DFT results

Q: What does r²SCAN give for Ge in Si(001) under −2% strain exposed to Cl at Δμ_Cl = −0.34 eV?
A: The specific surface energy is 0.754 J m⁻², the clearing potential Δμ_clear is -0.967 eV, the distance from a phase boundary is 0.63 eV and the segregation energy (E_segr) is -0.0321 eV.

Q: What does LDA give for Sn in Si(001) at +3% strain under H at Δμ = −0.38 eV?
A: The specific surface energy is 0.680 J m⁻², the distance from a phase boundary is 0.15 eV and the segregation energy (E_segr) is -0.166 eV.

Q: What does LDA give for Bi in Ge(001) under −1.5% strain exposed to As at Δμ_As = −0.36 eV?
A: The specific surface energy is 0.746 J m⁻², the clearing potential Δμ_clear is -0.674 eV, the distance from a phase boundary is 0.31 eV and the segregation energy (E_segr) is -1.84 eV.